Calculated properties

[HSE06] F6GdK3 [P2_1/c]: calculated band gap = 8.34 eV
[r2SCAN] Al3Mg2Pd4 [C2/m]: imaginary part of the dielectric constant due to interband transitions at 3 eV = 7.3, imaginary part of the dielectric constant due to interband transitions at 5 eV = 6.4
[r2SCAN+U] Cr2O8PaTi [I-4m2]: effective mass of electrons = 1.20 m0
[HSE06] C12H14N2NiO8 [P-1]: calculated band gap = 3.42 eV
[HSE06] Au2F8Fe [P2_1/c]: calculated bandgap Eg for a single spin orientation = 3.45 eV
[r2SCAN] Ti6RhIr5 [C2/m]: ΔEf = -0.92 eV per atom
[r2SCAN] AgMg17Zn11 [Cm]: N_4d(EF) of Ag in states/(eV·Ag atom) = 0.031, N_3d(EF) of Zn in states/(eV·Zn atom) = 0.006
[r2SCAN] LaMg2Ru [Pnma]: ρλ along the worst axis = 31.3 ×10⁻¹⁶ Ω m²
[r2SCAN+rVV10] Ba2GaSb2 [C2/m]: real part of the dielectric function at 633 nm = 11, dielectric loss factor ε″ at 633 nm wavelength = 9.1
[r2SCAN+rVV10] Br8Cs3Mg2Tl [P-3m1]: energy spacing of the two uppermost valence bands = 0.43 eV
[r2SCAN] BaMg8Zn4 [I4/mmm]: plasma frequency ωp = 4.34 eV, RMS Fermi velocity = 6.45 ×10⁵ m/s, resistivity–mean free path product (ρλ) = 18.4 ×10⁻¹⁶ Ω m², smallest principal plasma frequency = 3.72 eV, largest intraband plasma frequency = 5.37 eV, ρλ along the most favorable axis = 12.9 ×10⁻¹⁶ Ω m²
[r2SCAN+rVV10] CrS2Se4V2 [P3m1]: principal EFG component Vzz at the Cr site = -4.62 ×10²¹ V/m², Cr-site field-gradient asymmetry parameter = 0.00, absolute value of eQV_zz/h at the chromium nucleus = 16.7 MHz, frequency of the uppermost Cr NQR line = 8.37 MHz
[r2SCAN+rVV10] CaGa2Sb2 [P63/mmc] (remark: metallic, and in good metals electrons carry most of the heat): bulk/shear modulus ratio = 1.56, compressional wave velocity = 4.28 km/s, transverse sound velocity = 2.52 km/s, mean sound velocity vm = 2.79 km/s, Debye temperature (ΘD) = 275 K, minimum lattice contribution to the thermal conductivity = 0.57 W/(m K)
[r2SCAN] CeGe2O6 [C2/c]: energy above the ground-state hull = 112 meV per atom, crystal binding energy relative to isolated atoms = 5.54 eV per atom, ρ = 4.55 g/cm^3
[r2SCAN] B2Cu2N3Y3 [I4/mmm]: bulk modulus = 172 GPa
[r2SCAN] Fe2MnRh [I-4m2]: λ_dip (reflectance) = 400 nm, reflectivity at the dip wavelength = 56 %